DFT results

We ran DFT-HSE06 on gadolinium titanate pyrochlore and found that its HSE06-calculated average altermagnetic (AM) splitting of opposite-spin bands is 0.0227 eV.
We ran DFT-r2SCAN on Mg7Sn in P-6m2 and found that its crystal density is 2.66 g/cc, its cohesive energy (E_coh) is 1.95 eV per atom and its electronic density of states at the Fermi level N(E_F) is 0.429 per eV per atom.